crystal; space group; method; formation enthalpy [eV per atom]
ordered In0.5Al0.5Sb; P-4m2; HSE06+D3; -0.14